Computed values

compound & symmetry & case & functional & remark & result \\
\hline
Pt2SSe2Te & Pm & As substituting for Te (site 2 of 2), 1 in 4 & HSEsol & - & DOS near E$_{F}$ (about ±0.4 eV) 0.133 states/eV per atom \\
MgSnZn & Cmc2$_{1}$, no. 36 & Cd at the Zn position (CdZn), 1-in-8 replacement & OFR2 & doubtful: it includes the strain energy of another functional's geometry & substitutional energy 0.24 eV \\
A15 CoV$_{3}$ & - & Hf at the vanadium position (Hf$_{\mathrm{V}}$), 1-in-24 replacement & r2SCAN & - & DOS near E$_{F}$ (about ±0.4 eV) 0.900 states/eV per atom \\
SnGe7 & Imm2 & neutral Ge-on-Sn antisite, 32-atom cell & HSE06 & - & DOS near E$_{F}$ (about ±0.4 eV) 0.029 states/eV per atom \\